{"formula": "a-In–Ga–Zn–O with cation ratio In:Ga:Zn = 1:3:2", "case": "Zn atom (bonded to 4 O; 2.43 Å from the defect) at interstitial H (charge -1; as a hydroxyl; nearest metals Zn at 2.4 Å, Ga at 2.4 Å, In at 2.7 Å, Zn at 2.8 Å and Zn at 2.8 Å)", "xc": "LAK on r²SCAN geometries", "remark": "such values missed their lab check; a learned potential made the glass; metals trap two of the electrons, and in HSE06 such forms are almost never as stable as charge +1", "quadrupole coupling C_Q of ⁶⁷Zn [MHz]": -29.1}
{"formula": "amorphous In-Zn oxide (In:Zn = 1:3)", "case": "Zn atom (bonded to 4 O; 3.79 Å from the defect) (the higher in coupling of 2 such) at an O vacancy with one H 3.4 Å away (charge -1; as H on metal; the missing O was bonded to 4 Zn; the metals nearest to the vacant site are In at 1.8 Å, Zn at 1.9 Å, Zn at 1.9 Å, Zn at 2.7 Å and Zn at 3.1 Å)", "xc": "LAK on r²SCAN geometries", "remark": "such values missed their lab check; a learned potential made the glass; it may ionize in a larger cell; metals trap two of the electrons, and in HSE06 such forms are almost never as stable as charge +1", "quadrupole coupling C_Q of ⁶⁷Zn [MHz]": -13.2}
{"formula": "amorphous Ga-Zn oxide (Ga:Zn = 2:1)", "case": "Zn atom (bonded to 5 O; to 4 O without the defect; 2.58 Å from the defect) at interstitial H (charge +1; as a hydroxyl; nearest metals Ga at 2.3 Å, Zn at 2.6 Å, Zn at 2.6 Å, Ga at 3.1 Å and Zn at 3.1 Å)", "xc": "LAK on r²SCAN geometries", "remark": "such values missed their lab check; a learned potential made the glass", "quadrupole coupling C_Q of ⁶⁷Zn [MHz]": 20.3}
{"formula": "gallium zinc oxide (amorphous, 1 Ga per 5 Zn)", "case": "Zn atom (bonded to 4 O; 3.63 Å from the defect) at an O vacancy (charge +2; the missing O was bonded to 1 Ga and 2 Zn; nearest metals Zn at 2.0 Å, Zn at 2.7 Å, Ga at 2.7 Å, Zn at 2.8 Å and Zn at 3.0 Å)", "xc": "HSE06 on r²SCAN geometries", "remark": "such values missed their lab check; a learned potential made the glass; includes a lasting rearrangement of the glass", "quadrupole coupling C_Q of ⁶⁷Zn [MHz]": 41.6}
{"formula": "a-In–Ga–Zn–O with cation ratio In:Ga:Zn = 1:1:4", "case": "Zn atom (bonded to 4 O; to 5 O without the defect; 2.56 Å from the defect) at an O vacancy (charge 0; the missing O was bonded to 1 In, 1 Ga and 2 Zn; nearest metals Ga at 1.6 Å, Zn at 1.7 Å, In at 2.1 Å, Zn at 2.6 Å and Ga at 3.3 Å)", "xc": "HSE06 on r²SCAN geometries", "remark": "such values missed their lab check; a learned potential made the glass", "quadrupole coupling C_Q of ⁶⁷Zn [MHz]": 27.6}
{"formula": "amorphous In-Zn oxide (In:Zn = 1:2)", "case": "Zn atom (bonded to 4 O at 1.97 to 2.00 Å), defect-free, quenched sample 3", "xc": "r²SCAN with semicore states", "remark": "such values missed their lab check; a learned potential made the glass", "quadrupole coupling C_Q of ⁶⁷Zn [MHz]": -16.0}
{"formula": "indium zinc oxide (amorphous, 5 In per 1 Zn)", "case": "Zn atom (bonded to 4 O; to 5 O without the defect; 2.09 Å from the defect) at an O vacancy (charge 0; the missing O was bonded to 3 In and 1 Zn; nearest metals In at 2.1 Å, Zn at 2.1 Å, In at 2.1 Å, In at 2.4 Å and In at 3.8 Å)", "xc": "r2SCAN", "remark": "such values missed their lab check; a learned potential made the glass; it may ionize in a larger cell", "quadrupole coupling C_Q of ⁶⁷Zn [MHz]": 12.9, "field-gradient asymmetry η": 0.41}
{"formula": "amorphous In-Ga-Zn oxide (In:Ga:Zn = 1:2:1)", "case": "Zn atom (bonded to 4 O at 1.94 to 2.01 Å), defect-free, quenched sample 5", "xc": "r²SCAN with semicore states", "remark": "such values missed their lab check; a learned potential made the glass; the sign means little, as η is near 1", "quadrupole coupling C_Q of ⁶⁷Zn [MHz]": -17.6}